Compound  Space group  System  Method  Remark  Result
the reaction Cu(P(CH3)3)(acac)* → Cu(CH3C(O)CHC(CH2)O)(P(CH3)3)* + H* on Al-terminated θ-CuAl2(001) precovered with 1.6 acac per nm²  -  1.83 nm² cell, acac: acetylacetonate  harmonic transition-state theory on RPBE//rev-vdW-DF2  the surface itself rearranges; any barrier to entering the layer is left out; may be too fast, as any rise to the separated fragments isn't counted  log10 of the reaction probability per collision from the gas (300 °C, if the layer doesn't block it) -13.1
TiSi2  Cmcm, #63  vacancy-assisted Y migration, substituting for Ti, with an Ti vacancy partner, cell setting a < c < b  PBEsol on r²SCAN geometries  not checked against measurements; an upper bound; activation energies built on it missed their lab check  migration barrier (within the (010) plane) 5.84 eV; upper bound on the migration barrier (in all three dimensions) 6.77 eV; top of the highest hop in which the guest moves (above the lowest guest-vacancy pair) 5.08 eV
hydroxylated bixbyite In2O3(111), with 3.4 bridging OH per nm²  -  surface In atom (bonded to 5 O, and to O of the adsorbate; 1.4 Å below the adsorbate-free surface's top heavy atom; one of 2 alike) beside reacted hexafluoroacetylacetone (enol) (split into C5HF6O2 (on In) and H (on O)), coverage 0.56 per nm²  r²SCAN ΔSCF on r²SCAN+rVV10 geometries  its lab check passed, but had no case like this; its calibration, in a metal, may not carry over; other products may be lower  core-level In 3d5/2 binding energy (from the vacuum level of the adsorbate-free surface, calibrated to one measured line) 448.55 eV
the aqueous equilibrium [Hg(C2H7NO)(H2O)3]²⁺ + C2H7NO ⇌ [Hg(C2H7NO)2]²⁺ + 3 H2O  -  ligand, in any protonation state: ethanolamine  r²SCAN-D4/SMD//B3LYP-D4 with 12 explicit outer waters  the same calculation in ωB97M-V/SMD missed its lab check; the method's mean absolute error on like measurements is 2.9 log units  log10 of the binding constant at 25 °C 8.7
thermal ALD of Rh on Rh(211) from Rh(MeCp)(chd), then O3  -  doses: 10 Pa for 2 s then 100 Pa for 10 s, with 5 s purges, chd: 1,3-cyclohexadiene  a mean-field microkinetic model on rev-vdW-DF2 (worse than guessing on published processes)  this model missed its lab check; every site acts as a step edge in the model; the precursor already loosens a ligand as it lands; the model has no sink for the precursor's carbon, so any that stays limits growth; no sign that the precursor is stable; crowding rests on a rough rule; saturation is unsure, as dense layers rebuild the surface; rests on which adsorbates are assumed to crowd each other; the precursor may go on decomposing, so the real window may end far lower; the film may be impure; by-products leave only because the model's crowding weakens their binding; near this end, growth that counts as self-limited may still rise with the dose  highest temperature of the ALD window (scanned from 50 to 400 °C) 400 °C
Ni3Si  Pm-3m, #221  substitutional Cr impurity at the Ni site (Cr_Ni), element-rich limits at μi = μi(pure element) or where a vacancy formation energy reaches zero, other compounds neglected  PBEsol on r²SCAN geometries  not checked against measurements  solution energy (Ni-rich, Cr from bulk Cr) 1.05 eV; solution energy (Si-rich, Cr from bulk Cr) 0.35 eV
4H-SiC  P63mc, #186  vacancy–N defect pair (Va_C–N_C), hexagonal and quasi-cubic C sites, net spin 0 μB at charge +1 and 1 μB at charge 0, metastable configuration at charge 0  r²SCAN + one-dimensional multiphonon theory with HSE06 coupling  the carrier changes its orbital on the way; from an extrapolated curve; other routes probably dominate; such values missed their lab check badly, and real capture can be far faster  direct multiphonon capture cross-section at 300 K (electron capture at charge +1) 2.3e-15 cm²
a-GaZnO (Ga:Zn = 2:1)  -  O atom (bonded to 2 Ga and 1 Zn; 3.64 Å from the defect) at interstitial H (charge +1; as a hydroxyl; nearest metals Ga at 2.5 Å, Zn at 2.6 Å, Ga at 3.2 Å, Zn at 3.3 Å and Ga at 3.3 Å)  r2SCAN  such values missed their lab check; a learned potential made the glass; includes a lasting rearrangement of the glass  quadrupole coupling C_Q of ¹⁷O 4.26 MHz; field-gradient asymmetry η 0.51
pseudomorphic Si0.5Ge0.5 on Si(001)  -  Si atom (bonded to 3 Si at 2.36 to 2.60 Å and 1 Ge at 2.41 Å; 2.1 Å from the defect's centre; 0.5 Å into the Si from the interface) at a Ge vacancy (charge -2; 0.7 Å into the Si0.5Ge0.5 from the interface) in a stack  HSE06 ΔSCF  atoms' shifts narrowly missed their lab check; one small model of the interface; the frozen core made Si's shifts 12% too large in test molecules; includes this model's interface dipole  core-level Si 2p binding-energy shift (relative to the mean line inside the Si0.5Ge0.5 without the defect) -0.73 eV
ZrSiO4  I41/amd, #141  H–Y defect pair (H_i–Y_Zr), spin-1/2 center with charge -1 and roughly C1 symmetry  PBEsol on HSE06 geometries  this charge is never the stable one  net spin on all the H atoms 0.01 electrons; net spin on all the O atoms 0.20 electrons; net spin on all the Si atoms 0.03 electrons; net spin on all the Y atoms 0.00 electrons; net spin on all the Zr atoms 0.76 electrons
rutile TiO2  P42/mnm, #136  substitutional Ru impurity at the Ti site (Ru_Ti), charge +3, spin 1/2, about Cs symmetry, nucleus: Ru with 6 O at 1.74 to 2.13 Å, part of the defect and with the most spin  DD-PBE0 on HSE06 geometries  -  net spin on the atom (in its Voronoi cell) 0.681 electrons
oxygen interstitial (O_i) in the vicinity of the SiO2–4H-SiC(11-20) interface  -  1.1 Å into the 4H-SiC from interface 2, bonded to 2 Si at charge 0, bonded to 2 Si at charge -2  r2SCAN  one site in one model; its rebonding leaves an atom further out short of a bond; not converged with the cell's size; its depth differs with its charge; the same calculation in HSE06 missed its lab check  transition level above valence band of 4H-SiC (-1/-2) 1.87 eV